Calculated properties

Compound, Space group, System, Functional, Result
cobalt nickel silicide CoNi₃Si₄, R3, -, r²SCAN, density of states N(E) averaged over approximately EF ± 0.2 eV 0.237 states/eV per atom
Al₂SeSCl₂, Pm, +2.4% uniaxial deformation along [010], PBEsol+D3(BJ), E_onset (α = 10 μm⁻¹) 4.185 eV; reflectance R at λ = 589 nm 15.31 %; index of refraction at 589 nm 2.286; extinction coefficient at 589 nm 0.000; index of refraction at 193 nm 1.984; extinction coefficient at 193 nm 1.574